First-principles data

DFT (PBE) predicts that HfZrSe4 (I-4m2) (+3% strain along the [001] axis, no transverse cell relaxation) has an energy relative to the unstrained cell of 2.021 meV/atom and a uniaxial stress, positive in tension of 0.797 GPa.
PET-OMAD-S (machine-learned potential) predicts that In3Ga2AlP6 (Cm) (+2.25% biaxial strain in the (001) plane, other dimensions held) has an energy relative to the unstrained cell of 11.00 meV/atom and a mean in-plane stress, positive in tension of 3.283 GPa.
PET-OMat-S (machine-learned potential) gives Na3CuO2 (Ibam) (under biaxial strain of -2.4% in the (001) plane, other dimensions fixed) an energy relative to the unstrained cell of 7.061 meV/atom and a mean in-plane stress, positive in tension of -3.552 GPa.
MACE-MPA-0 (machine-learned potential) predicts that BiRuO3 (R3c) (under biaxial strain of +1% in the (0001) plane) has an energy relative to the unstrained cell of 1.735 meV/atom and a mean in-plane stress, positive in tension of 2.154 GPa.
DFT-LDA gives Si2GeSn (P-4m2) (under biaxial strain of -0.5% in the (110) plane) an energy relative to the unstrained cell of 0.486 meV/atom and a mean in-plane stress, positive in tension of -0.644 GPa.
DFT (r2SCAN) predicts that InGaO3 (R3c) (under biaxial strain of +1.6% in the (0001) plane, other dimensions fixed) has an energy relative to the unstrained cell of 8.655 meV/atom and a mean in-plane stress, positive in tension of 7.601 GPa.
PET-OMat-S (machine-learned potential) predicts that Ta2Nb2AsP3 (C2) (-1% uniaxial strain along [100]) has an energy relative to the unstrained cell of 1.727 meV/atom and a uniaxial stress, positive in tension of -3.462 GPa.
PET-OMat-S (machine-learned potential) gives a nanosheet of NiSBr (uniaxial ε = +6% along the shortest lattice translation) an energy relative to the unstrained cell of 21.25 meV/atom and a uniaxial stress, positive in tension of 4.107 N/m.
hybrid DFT (HSE06) predicts that BN (Fmm2) (+1.2% strain applied along the [100] axis) (remark: doubtful: it includes the strain energy of another functional's geometry) has an energy relative to the unstrained cell of 6.982 meV/atom.
GFN1-xTB (tight binding) predicts that TiN (under biaxial strain of +3% in the (110) plane) has an energy relative to the unstrained cell of 20.56 meV/atom and a mean in-plane stress, positive in tension of 10.81 GPa.
PET-MAD-S 1.6 (machine-learned potential) predicts that HfTeF2 (P4/mmm) (under biaxial strain of -1% in the (001) plane) has an energy relative to the unstrained cell of 3.573 meV/atom and a mean in-plane stress, positive in tension of -2.448 GPa.
DFT (r2SCAN) gives Ta3NbC4 (Pm-3m) (under biaxial strain of +1.6% in the (001) plane) (remark: doubtful: it includes the strain energy of another functional's geometry) an energy relative to the unstrained cell of 12.68 meV/atom.
PET-OMat-S (machine-learned potential) predicts that Fe3Co2Ni (P-3m1) (under biaxial strain of +2.25% in the (0001) plane, other dimensions fixed) has an energy relative to the unstrained cell of 14.77 meV/atom and a mean in-plane stress, positive in tension of 8.780 GPa.
DFT (PBE) predicts that alpha-berlinite (AlPO4) (sheared by +4.5% between the [0001] and [11-20] axes) has an energy relative to the unstrained cell of 3.488 meV/atom and a shear stress of 1.760 GPa.
CHGNet 0.3.0 (machine-learned potential) gives delta′-LiAl3 (Pm-3m) (sheared by +4.5% between the [001] and [110] axes) an energy relative to the unstrained cell of 2.448 meV/atom and a shear stress of 1.068 GPa.
PET-OMat-S (machine-learned potential) gives NbWV2O8 (P2/m) (+2% strain applied along the [100] axis) (remark: doubtful: it relaxed to a cell whose proportions differ from the given one's by over 8%) an energy relative to the unstrained cell of 1.844 meV/atom and a uniaxial stress, positive in tension of 2.615 GPa.
SevenNet-0 (machine-learned potential) gives CoNiSi4 (P4/mmm) (under biaxial strain of -3% in the (001) plane) an energy relative to the unstrained cell of 3.755 meV/atom and a mean in-plane stress, positive in tension of -1.661 GPa.
PET-MAD-S 1.6 (machine-learned potential) predicts that PtPdSi2 (Pmc2_1) (+1% strain applied along the [001] axis) has an energy relative to the unstrained cell of 0.642 meV/atom and a uniaxial stress, positive in tension of 1.371 GPa.
DFT-LDA predicts that InAlPSb (R3m) (under biaxial strain of +4.5% in the (0001) plane) has an energy relative to the unstrained cell of 35.88 meV/atom and a mean in-plane stress, positive in tension of 4.561 GPa.
EAM (force field) predicts that Au7Ag (Pmmm) (+1.5% uniaxial strain along [001], other dimensions held) has an energy relative to the unstrained cell of 2.033 meV/atom and a uniaxial stress, positive in tension of 2.509 GPa.
PET-OMat-S (machine-learned potential) gives μ-Nb7Co6 (under biaxial strain of -1.5% in the (0001) plane) an energy relative to the unstrained cell of 6.247 meV/atom and a mean in-plane stress, positive in tension of -4.812 GPa.
SevenNet-l3i5 (machine-learned potential) predicts that NaLi2CuO2 (I4mm) (under biaxial strain of -3% in the (001) plane) has an energy relative to the unstrained cell of 6.644 meV/atom and a mean in-plane stress, positive in tension of -3.018 GPa.
MACE-MPA-0 (machine-learned potential) predicts that Si5CGe4 (R3m) (-2% strain applied along the [0001] axis) has an energy relative to the unstrained cell of 3.126 meV/atom and a uniaxial stress, positive in tension of -2.567 GPa.
r2SCAN+D3(BJ)-ATM predicts that a nanosheet of NaNbCl6 (+3% in-plane biaxial strain) has an energy relative to the unstrained cell of 2.753 meV/atom and a mean in-plane stress, positive in tension of 0.490 N/m.